First-principles data

With LC-ωPBE-D3(BJ)/SMD//B3LYP-D4, we obtain for wet HF₂⁻ etch of the Si-O bond of SiF₃-OAl(OH)₃⁻ (Al-silicate cluster) (3 further explicit waters, etchant at 1 mol/L, associative path) (remark: this method missed its lab check; continuum solvation is poor at so high a charge; includes the metal's uptake of water; the metal may hold too few waters; forms with a further bridge, which can be much lower, were left out) a free energy of the pre-reaction complex with respect to the isolated reactants at 25 °C of 23.8 kJ/mol, a Gibbs free energy of the first transition state (Si-F bond formation) relative to the separated reactants at 25 °C of 41.1 kJ/mol, a G_rel of the 1st intermediate (adduct, T = 25 °C, referenced to separated reactants) of 3.6 kJ/mol, a G(TS2) − G(separated reactants) for the Si–O bond-forming and H-transfer step at 25 °C of 30.4 kJ/mol, a relative Gibbs energy of the adduct INT2 (25 °C, separated reactants as zero) of 2.8 kJ/mol and a free energy of the H-transfer transition state TS3 relative to the isolated reactants at 25 °C of 7.3 kJ/mol.